| compound | space group | functional | calculated least direct gap [eV] |
|---|---|---|---|
| BeCuCs<sub>2</sub>F<sub>6</sub> | P2<sub>1</sub>/m, monoclinic | r²SCAN | 2.64 |